Computed values

| Formula | Space group | System | Functional | Association energy for Sc(Hf)⁻¹ + Sr(Hf)⁻² -> (Sc(Hf)–Sr(Hf))⁻³ (isolated defects minus complex) [eV] |
|---|---|---|---|---|
| monoclinic HfO2 | P2_1/c | (Sc(Hf)–Sr(Hf)) defect complex | PBE0 | -0.33 |